Calculated properties

SnSi5C6 (P31m), Fe substituting for Si (site 2 of 2), 1 in 15; DFT-r2SCAN; cell parameter a: 5.488 Å; lattice constant c: 5.163 Å; average distance from the dopant site to its 4 nearest neighbors: 2.010 Å; relative change in mean atomic volume: 0.800 %
Nb3Au2, (001) film, about 8 Å thick; DFT-PBEsol; cell parameter a: 3.371 Å; average nearest-neighbor distance ⟨dNN⟩: 2.817 Å; thickness excluding van der Waals radii: 6.019 Å
chalcopyrite BeSnAs2 (I-42d); DFT-r2SCAN; cell parameter a: 5.612 Å; lattice constant c: 11.29 Å
CdFeO2 (R-3m), N substituting for O, 12.5% N; DFT-PBE; cell parameter a: 3.165 Å; lattice constant c: 16.40 Å; average distance from the dopant site to its 6 nearest neighbors: 2.213 Å; relative change in mean atomic volume: -0.046 %
Fe1 Mn1 Ni2 (I-4m2); DFT-PBE; cell parameter a: 3.553 Å; lattice constant c: 7.482 Å; ρ: 8.022 g/cc; average nearest-neighbor distance ⟨dNN⟩: 2.512 Å; smallest interatomic separation: 2.512 Å
CuGaW2O8 (P2), N substituting for O (site 3 of 4), 6.25% N; DFT-r2SCAN; cell parameter a: 4.596 Å; lattice parameter b: 5.688 Å; lattice constant c: 4.914 Å; average distance from the dopant site to its 3 nearest neighbors: 1.919 Å; relative change in mean atomic volume: 0.131 %
Co1 Ge2 Ir1 Mn2 (P-6m2), Cu(Ir), 1 out of 6; DFT-PBEsol; cell parameter a: 4.132 Å; lattice constant c: 5.188 Å; average distance from the dopant site to its 11 nearest neighbors: 2.587 Å; relative change in mean atomic volume: -0.837 %
bcc Fe (Im-3m), Cu substituting for Fe, 1 in 32; DFT-PBE; cell parameter a: 2.836 Å; average distance from the dopant site to its 8 nearest neighbors: 2.475 Å; relative change in mean atomic volume: 0.585 %